RbRuF6 (R-3m), (11-20) surface, 7.8 Å film
functional: DFT (r2SCAN)
magnetization M: 0.38 μB per atom

RhIr2Fe (Pmm2, No. 25), (110) facet, 8.7 Å film
functional: optB88-vdW
remark: not the ground state
magnetization M: 0.65 μB per atom

KFeMo2O8 (P-3m1), (10-10) surface, 9.8 Å film
functional: LDA+U
magnetization M: 0.42 μB per atom

FeIr2Pd (R-3m)
functional: vdW-DF
magnetization M: 0.58 μB per atom

Cu2CoZr (I4/mmm, No. 139), (100) facet, 5.4 Å film
functional: DFT (r2SCAN)
magnetization M: 0.19 μB per atom

BiGd2O2 (I4/mmm, No. 139), (100) facet, 7.7 Å film
functional: DFT (r2SCAN)
magnetization M: 2.87 μB per atom

CuNb2, film with its surfaces parallel to the (001) planes, about 9 Å thick, with V for the outermost Nb
functional: v2-sregTM
magnetization M: 0.57 μB per atom

RbCo3O6 (C2/m), (010) surface, 16.8 Å film
functional: DFT (PBEsol)
magnetization M: 0.30 μB per atom

MnCoCaGe2 (I-4m2, No. 119), (100) facet, 5.9 Å film
functional: DFT (r2SCAN)
magnetization M: 0.91 μB per atom

Co7Fe (P-6m2, No. 187), (11-20) facet, 3.7 Å film
functional: hybrid DFT (HSE06)
magnetization M: 2.18 μB per atom

CoMn5 (Cmmm, No. 65), (100) facet, 3.5 Å film
functional: hybrid DFT (HSE06)
magnetization M: 3.74 μB per atom

MnYCsBr6 (P312, No. 149), (11-20) facet, 10.5 Å film
functional: EV93
magnetization M: 0.56 μB per atom

Ga2Mn2Si (P-3m1, No. 164), (0001) facet, 10.0 Å film
functional: rMS-RPBEl
magnetization M: 0.93 μB per atom

CuAgF6 (R-3, No. 148), (10-10) facet, 6.1 Å film
functional: optPBE-vdW
magnetization M: 0.12 μB per atom

Ni4Pd, film with its surfaces parallel to the (110) planes, about 8 Å thick ({210} on the underlying cubic axes), with Co for the outermost Ni
functional: DFT (PBEsol)
magnetization M: 0.88 μB per atom

Fe2BaH6 (P6/mmm, No. 191), (10-11) facet, 6.2 Å film
functional: DFT (r2SCAN)
magnetization M: 0.56 μB per atom

MnK2H6 (Fm-3m, No. 225), (110) facet, 11.4 Å film
functional: MS0
magnetization M: 0.33 μB per atom

NbV4Fe5 (P4/mmm), (110) surface, 4.0 Å film
functional: DFT (PBEsol)
remark: doubtful
magnetization M: 0.11 μB per atom

CoCr2Se4 (C2/m), (110) surface, 6.8 Å film
functional: hybrid DFT (HSE06)
magnetization M: 1.00 μB per atom

PdFeSb4 (P21/c, No. 14), (001) facet, 6.4 Å film
functional: DFT (PBEsol)
magnetization M: 0.17 μB per atom

Ti2Sm2O5S2 (I4/mmm, No. 139), (101) facet, 7.5 Å film
functional: DFT (PBEsol)
magnetization M: 0.91 μB per atom

CePd2In (P63/mmc), (10-10) surface, 4.0 Å film
functional: mBEEF
magnetization M: 0.33 μB per atom

CrAsTe (Pca21), (100) surface, 6.3 Å film
functional: DFT (PBEsol)
magnetization M: 1.00 μB per atom

Ta2W9Mo, (10-10) film, about 8 Å thick ({211} on the underlying cubic axes), with Co for the outermost W
functional: DFT (r2SCAN)
magnetization M: 0.39 μB per atom

In2Eu (Imma, No. 74)
functional: DFT (r2SCAN)
magnetization M: 2.40 μB per atom

Co3Cr (P63/mmc, No. 194)
functional: TM
remark: doubtful
magnetization M: 0.24 μB per atom

PdNi2RhO6 (R3)
functional: DFT (r2SCAN)
magnetization M: 0.30 μB per atom

ZnNiCoGe (F-43m, No. 216), (110) facet, 6.0 Å film
functional: r²SCAN+rVV10
remark: doubtful
magnetization M: 0.34 μB per atom

CmCl3 (P63/m, No. 176), (10-10) facet, 6.4 Å film
functional: hybrid DFT (HSE06)
magnetization M: 1.75 μB per atom

Ga2Rh3Mn (P-3m1, No. 164), (11-20) facet, 8.5 Å film
functional: HSEsol
magnetization M: 0.83 μB per atom

VTeI (P21/m, No. 11), ultrathin sheet, 2 layers
functional: HSEsol
magnetization M: 0.67 μB per atom

Al4Cr (I4/m, No. 87), (100) facet, 9.7 Å film
functional: DFT (LDA)
magnetization M: 0.21 μB per atom